PdNi3Si8 (#221) by MS0 → formation energy -0.13 eV/atom
Ti2V (Cmcm) by hybrid DFT (HSE06) → formation energy 0.12 eV/atom
hexagonal InSc3 (#194) by r²SCAN+SOC → formation energy -0.37 eV/atom
Mg2TaN3 (Cmc21) by DFT-PBEsol → formation energy -1.12 eV/atom